DFT results

1. Zn₂SnO₄ (P₄₁₂₂) with Ge at 3.1×10²¹ cm⁻³ on 12.5% of Zn sites, ordered neutral dopants, site CN = 4 (O neighbors), undoped-host lattice (r2SCAN), site sym. 2, w/o SOC: HSE06 on r2SCAN geometries (remark: not checked against measurements; another form is close in energy, and other methods may prefer it) doping shift ΔEv of the lowest-energy component of the split VB edge -0.064 eV, SW of the lowest VBM sublevel 49 %, valence band edge shift due to doping (second split component from the bottom) 0.017 eV, second-lowest-sublevel spectral weight of the split valence band edge Ev 41 %
2. crystalline germanium (Fd-3m) doped to 1.4×10²¹ cm⁻³ with substitutional titanium (3.12 atomic percent), neutral dopants on a regular lattice, r2SCAN cell of the dopant-free crystal, SOC off, L valley used for the CBM: TASK on r2SCAN geometries (remark: not checked against measurements) doping shift ΔEv of the lowest-energy component of the split VB edge -0.298 eV, SW of the lowest VBM sublevel 79 %, valence band edge shift due to doping (second split component from the bottom) 2.111 eV, second-lowest-sublevel spectral weight of the split valence band edge Ev 12 %
3. Zn₂SnO₄ (P₄₁₂₂) with F at 3.1×10²¹ cm⁻³ on 6.25% of O sites, neutral periodic dopants (3 Zn, 1 Sn neighbours), undoped r2SCAN lattice, 1 site symmetry, no spin-orbit: r²SCAN (remark: not checked against measurements; another form is close in energy, and other methods may prefer it) doping shift ΔEv of the lowest-energy component of the split VB edge -0.053 eV, SW of the lowest VBM sublevel 43 %, valence band edge shift due to doping (second split component from the bottom) 0.053 eV, second-lowest-sublevel spectral weight of the split valence band edge Ev 32 %